With HSE06 (partly with r²SCAN force constants) + T-matrix and Boltzmann transport, we obtain for Au on Ga's site in ZnInGaO4 in R3m (ordered model, neutral, 1e20 defects/cm³, 300 K, relaxation-time approximation) (remark: the same calculation in r2SCAN missed its lab check; the real, disordered material conducts heat much less well) a phonon frequency (below which 50% of the heat is carried) of 1.3 THz and a phonon mean free path (below which 50% of the heat is carried) of 210 nm.

Calculations on the point defect Ca_Mg in magnesia (neutral defects, 1 × 10²⁰ cm⁻³, 300 K, RTA) with PBEsol (partly with r²SCAN force constants) + T-matrix and Boltzmann transport (remark: the same calculation in r2SCAN missed its lab check) yield a phonon frequency (below which 50% of the heat is carried) of 6.1 THz and a phonon mean free path (below which 50% of the heat is carried) of 36 nm.

With HSE06 (partly with r²SCAN force constants) + T-matrix and Boltzmann transport, we obtain for the point defect Fe_i in cubic boron monoarsenide in F-43m (neutral charge state, spin moment 2 μB, defect density 1×10²⁰ cm⁻³, within the RTA at 300 K) (remark: the same calculation in r2SCAN missed its lab check; leaves out scattering by the defect's spin or reorientation; from a small supercell, whose images affect the defect strongly) a phonon frequency (below which 50% of the heat is carried) of 2.4 THz and a phonon mean free path (below which 50% of the heat is carried) of 590 nm.

Calculations on the point defect N_i in 3C-carborundum in F-43m (charge state q = 0, spin S = 1/2, defect density 1×10²⁰ cm⁻³, relaxation time approximation at 300 K) with r²SCAN + T-matrix and Boltzmann transport (remark: this method missed its lab check; leaves out scattering by the defect's spin or reorientation; may not be converged in the phonon mesh) yield a phonon frequency (below which 50% of the heat is carried) of 2.3 THz and a phonon mean free path (below which 50% of the heat is carried) of 2300 nm.

With r²SCAN + T-matrix and Boltzmann transport, we obtain for the point defect Se_As in indium(III) arsenide (q = +1, defect density 1×10²⁰ cm⁻³, RTA at 300 K, without phonon-carrier scattering) (remark: this method missed its lab check on dopants that give free carriers; the defect's scattering is probably a little low; the host's gap nearly or wholly closes in this functional) a phonon frequency (below which 50% of the heat is carried) of 1.1 THz and a phonon mean free path (below which 50% of the heat is carried) of 390 nm.

Calculations on the point defect Cr_Ga in gallium(III) arsenide (defect charge -1, spin moment 4 μB, concentration 1·10²⁰ cm⁻³, RTA solution at T = 300 K, neglecting scattering by free electrons and holes) with HSE06 (partly with r²SCAN force constants) + T-matrix and Boltzmann transport (remark: the same calculation in r2SCAN missed its lab check on dopants that give free carriers; the defect's scattering is probably a little low; leaves out scattering by the defect's spin or reorientation; rough, as its electronic state depends on the k-points) yield a phonon frequency (below which 50% of the heat is carried) of 2.7 THz and a phonon mean free path (below which 50% of the heat is carried) of 68 nm.

With r²SCAN + T-matrix and Boltzmann transport, we obtain for the point defect Si_N in aluminium nitride (q = -1, defect density 1×10²⁰ cm⁻³, RTA at 300 K, without phonon-carrier scattering) (remark: this method missed its lab check on dopants that give free carriers; the defect's scattering is probably a little low; the change in the bonds probably reaches beyond the atoms calculated) a phonon frequency (below which 50% of the heat is carried) of 3.1 THz and a phonon mean free path (below which 50% of the heat is carried) of 490 nm.

Calculations on the point defect N_i in zincblende Ge0.5Si0.5 (single-mode RTA at T = 300 K, ordered approximant, net defect charge -1 e, 1×10²⁶ defects/m³, e-ph scattering omitted) with PBEsol (partly with r²SCAN force constants) + T-matrix and Boltzmann transport (remark: the same calculation in r2SCAN missed its lab check on dopants that give free carriers; from a small supercell, whose images affect the defect strongly; the real, disordered material conducts heat much less well) yield a phonon frequency (below which 50% of the heat is carried) of 1.2 THz and a phonon mean free path (below which 50% of the heat is carried) of 870 nm.

Calculations on the point defect As_In in indium(III) phosphide (q = +2, defect density 1×10²⁰ cm⁻³, RTA at 300 K, without phonon-carrier scattering) with r²SCAN + T-matrix and Boltzmann transport (remark: this method missed its lab check on dopants that give free carriers; the defect's scattering is probably a little low) yield a phonon frequency (below which 50% of the heat is carried) of 1.2 THz and a phonon mean free path (below which 50% of the heat is carried) of 670 nm.

Calculations on the point defect Ni_B in c-boron nitride (neutral charge state, spin moment 3 μB, defect density 1×10²⁰ cm⁻³, within the RTA at 300 K) with PBEsol (partly with r²SCAN force constants) + T-matrix and Boltzmann transport (remark: the same calculation in r2SCAN missed its lab check; leaves out scattering by the defect's spin or reorientation; from a small supercell, whose images affect the defect strongly) yield a phonon frequency (below which 50% of the heat is carried) of 11 THz and a phonon mean free path (below which 50% of the heat is carried) of 94 nm.

With r²SCAN + T-matrix and Boltzmann transport, we obtain for the point defect O_Ge in germanium (RTA solution at 300 K, spin-1/2 defects of charge -1 at 1×10²⁰ cm⁻³, off-site O in a vacancy-interstitial-type geometry, free-carrier scattering omitted) (remark: this method missed its lab check on dopants that give free carriers; leaves out scattering by the defect's spin or reorientation; rough, as an atom is too loosely held to be harmonic) a phonon frequency (below which 50% of the heat is carried) of 0.85 THz and a phonon mean free path (below which 50% of the heat is carried) of 390 nm.

With r²SCAN + T-matrix and Boltzmann transport, we obtain for the point defect Mn_Al in corundum (aluminium oxide) (defect charge +1, spin moment 3 μB, concentration 1·10²⁰ cm⁻³, RTA solution at T = 300 K, neglecting scattering by free electrons and holes) (remark: this method missed its lab check on dopants that give free carriers; the defect's scattering is probably a little low; leaves out scattering by the defect's spin or reorientation) a phonon frequency (below which 50% of the heat is carried) of 4.7 THz and a phonon mean free path (below which 50% of the heat is carried) of 57 nm.

Calculations on the point defect H_N in gallium(III) nitride (uncharged, H shifted off its lattice site, akin to an interstitial next to a vacancy, 1E20 defects per cm³, temperature 300 K, relaxation-time approx.) with PBEsol (partly with r²SCAN force constants) + T-matrix and Boltzmann transport (remark: the same calculation in r2SCAN missed its lab check; from a small supercell, whose images affect the defect strongly) yield a phonon frequency (below which 50% of the heat is carried) of 2.1 THz and a phonon mean free path (below which 50% of the heat is carried) of 170 nm.

Calculations on the point defect H_P in B3 aluminium phosphide (charge state +2, off-center H, free-carrier scattering neglected, defect concentration 1×10²⁰ cm⁻³, 300 K, RTA) with r²SCAN + T-matrix and Boltzmann transport (remark: this method missed its lab check on dopants that give free carriers; the defect's scattering is probably a little low) yield a phonon frequency (below which 50% of the heat is carried) of 2.1 THz and a phonon mean free path (below which 50% of the heat is carried) of 260 nm.

Calculations on Zn on Ga's site in alpha-Ga2O3 in R-3c (charge -1, no free-carrier scattering, 1e20 defects/cm³, 300 K, relaxation-time approximation) with HSE06 (partly with r²SCAN force constants) + T-matrix and Boltzmann transport (remark: the same calculation in r2SCAN missed its lab check on dopants that give free carriers; the defect's scattering is probably a little low) yield a phonon frequency (below which 50% of the heat is carried) of 2.6 THz and a phonon mean free path (below which 50% of the heat is carried) of 60 nm.

Calculations on the point defect Fe_Hf in monoclinic hafnium dioxide (defect charge -1, spin moment 5 μB, concentration 1·10²⁰ cm⁻³, RTA solution at T = 300 K, neglecting scattering by free electrons and holes) with PBEsol (partly with r²SCAN force constants) + T-matrix and Boltzmann transport (remark: the same calculation in r2SCAN missed its lab check on dopants that give free carriers; the defect's scattering is probably a little low; leaves out scattering by the defect's spin or reorientation; the host's anharmonic force constants fit less well than usual) yield a phonon frequency (below which 50% of the heat is carried) of 2.2 THz and a phonon mean free path (below which 50% of the heat is carried) of 38 nm.

With r²SCAN + T-matrix and Boltzmann transport, we obtain for Ce on C's site in C in Fd-3m (neutral, 1e20 defects/cm³, 300 K, relaxation-time approximation) (remark: this method missed its lab check) a phonon frequency (below which 50% of the heat is carried) of 12 THz and a phonon mean free path (below which 50% of the heat is carried) of 130 nm.

Calculations on the point defect Bi_Si in elemental silicon (q = +1, defect density 1×10²⁰ cm⁻³, RTA at 300 K, without phonon-carrier scattering) with PBEsol (partly with r²SCAN force constants) + T-matrix and Boltzmann transport (remark: the same calculation in r2SCAN missed its lab check on dopants that give free carriers; from a small supercell, whose images affect the defect strongly) yield a phonon frequency (below which 50% of the heat is carried) of 3.4 THz and a phonon mean free path (below which 50% of the heat is carried) of 78 nm.

Calculations on the point defect Li_i in zinc(II) oxide (q = +1, defect density 1×10²⁰ cm⁻³, RTA at 300 K, without phonon-carrier scattering) with HSE06 (partly with r²SCAN force constants) + T-matrix and Boltzmann transport (remark: the same calculation in r2SCAN missed its lab check on dopants that give free carriers; the defect's scattering is probably a little low) yield a phonon frequency (below which 50% of the heat is carried) of 1.8 THz and a phonon mean free path (below which 50% of the heat is carried) of 210 nm.

Calculations on the point defect S_O in c-indium sesquioxide (neutral defects, 1 × 10²⁰ cm⁻³, 300 K, RTA) with r²SCAN + T-matrix and Boltzmann transport (remark: this method missed its lab check) yield a phonon frequency (below which 50% of the heat is carried) of 1.4 THz and a phonon mean free path (below which 50% of the heat is carried) of 130 nm.

With PBEsol (partly with r²SCAN force constants) + T-matrix and Boltzmann transport, we obtain for the point defect As_i in zincblende boron monophosphide (q = -1, defect density 1×10²⁰ cm⁻³, RTA at 300 K, without phonon-carrier scattering) (remark: the same calculation in r2SCAN missed its lab check on dopants that give free carriers; from a small supercell, whose images affect the defect strongly) a phonon frequency (below which 50% of the heat is carried) of 2.6 THz and a phonon mean free path (below which 50% of the heat is carried) of 640 nm.

Calculations on the point defect F_i in gallium(III) phosphide (q = -1, defect density 1×10²⁰ cm⁻³, RTA at 300 K, without phonon-carrier scattering) with PBEsol (partly with r²SCAN force constants) + T-matrix and Boltzmann transport (remark: the same calculation in r2SCAN missed its lab check on dopants that give free carriers; the defect's scattering is probably a little low) yield a phonon frequency (below which 50% of the heat is carried) of 1.6 THz and a phonon mean free path (below which 50% of the heat is carried) of 620 nm.

With PBEsol (partly with r²SCAN force constants) + T-matrix and Boltzmann transport, we obtain for an erbium-on-tin substitution in rutile tin dioxide (charge state -1, free-carrier scattering neglected, defect concentration 1 × 10²⁰ cm⁻³, T = 300 K, RTA) (remark: the same calculation in r2SCAN missed its lab check on dopants that give free carriers; the defect's scattering is probably a little low) a phonon frequency (below which 50% of the heat is carried) of 2.9 THz and a phonon mean free path (below which 50% of the heat is carried) of 51 nm.